[r2SCAN meta-GGA] platinum (Pt) in Fm3̄m, under (001)[110] shear, all other stress components relaxed (remark: a lower, probably false magnetic state was set aside; past the first instability in r2SCAN): smallest platinum–platinum separation at maximum stress between atoms that were neighbours at zero strain = 2.71 Å, maximum Pt-Pt distance at maximum stress among pairs that are neighbors at zero strain = 2.98 Å